Simulation summary

CuCrO4 (space group Cmcm) by r2SCAN+U, with HSE06's ε∞ → static k value 7.7
ilmenite-type TiSnO3 (space group R-3) by r2SCANh → static k value 20.4
Ba6Hf5TiO18 (space group C2/m) by DFT-r2SCAN → static k value 61.4
HfNb4O8 (space group P6_3/mmc) by DFT-HSE06 → static k value 14.5
ScNb3O6 (space group P-62m) by DFT-HSE06 → static k value 13.9
Sr2SF2 (space group P-3m1) by PBE0 → static k value 8.4
LaHgGaTiO6 (space group Pc) by r2SCANh → static k value 42.6
Bi2ZrTiO7 (space group P4_1) by r2SCANh → static k value 40.1